Simulation summary

Crystal & Functional & Remark & Minimum adatom–W distance in the ground-state adsorption geometry [Å] & Height h at the preferred adsorption site, above the top atom of the clean surface [Å] & Atoms-in-molecules (AIM) charge at the lowest-energy site [e] & abs(μ$_{spin}$) on the adatom (Hirshfeld, lowest site) [Bohr magnetons] \\
\hline
P_1 on W(100) & r2SCAN+rVV10 & the slab's magnetism may be an artefact & 2.48 & 1.08 & -1.10 & 0.00 \\